Compound; Symmetry; Case; Method; Remark; ²⁹Si Fermi contact term [MHz]; ²⁹Si anisotropic HFCC A_aniso (A∥ = A_iso + 2A_aniso) [MHz]
β-Si3N4; -; point defect H_i, charge 0, spin 1/2, about C3h symmetry, nucleus: Si with 4 N at 1.73 to 1.74 Å, 3.96 Å from the atom with the most spin, mean of 6 alike; r²SCAN on HSE06 geometries; "this charge is never the stable one; the isotropic part lacks core polarization"; 0.60; -0.21
4H-SiC; -; (H_i + Cl_C) complex, 4H polytype, charge -1, spin 1/2, on the hexagonal site of C, about C1 symmetry, nucleus: Si with 4 C at 1.89 to 1.91 Å and 1 Si at 2.64 Å, 2.64 Å from the atom with the most spin; DD-PBE0 on HSE06 geometries; "rough, as it's sensitive to the k-mesh; the isotropic part lacks core polarization"; -2.14; -1.69
α-quartz SiO2; P3221; B on Si's site next to B on Si's site, charge -1, spin 1/2, about C1 symmetry, nucleus: Si with 4 O at 1.59 to 1.63 Å, 3.42 Å from the atom with the most spin; r²SCAN on HSE06 geometries; the isotropic part lacks core polarization; 3.38; -0.43
c-Si; -; (V_Si + S_Si) complex, charge -1, spin 1/2, about Cs symmetry, nucleus: Si with 4 Si at 2.36 to 2.40 Å, 4.14 Å from the atom with the most spin, mean of 2 alike; PBEsol on HSE06 geometries; "not a gapped ground state in this method; sensitive to the k-mesh; rough, as it's sensitive to the k-mesh; the isotropic part lacks core polarization"; -11.7; -1.48
zinc-blende Si0.5Ge0.5; -; (H_i + V_Si) complex, an ordered alloy, charge -1, spin 1, about C3v symmetry, nucleus: Si with 4 Ge at 2.40 to 2.41 Å, 6.19 Å from the atom with the most spin, mean of 6 alike; r²SCAN on HSE06 geometries; the isotropic part lacks core polarization; -6.27; -1.16
Si2N2O; Cmc21; C on N's site next to a vacancy of O, charge 0, spin 1/2, about C1 symmetry, nucleus: Si with 1 O at 1.63 Å, 2 N at 1.72 to 1.73 Å and 1 C at 1.81 Å, 1.81 Å from the atom with the most spin; DD-PBE0 on HSE06 geometries; the isotropic part lacks core polarization; 36.7; -1.26